Simulation summary

DFT (r2SCAN) gives tantalum at the Σ9 (221)[1$\bar{1}$0] symmetric tilt grain boundary in fcc copper (solute replacing Cu at 0.5 Å from the GB plane, coverage of 1 atom per 0.77 nm²) (remark: this method missed its lab check) a segregation energy from a substitutional site in bulk Cu (negative if bound) of 0.22 eV.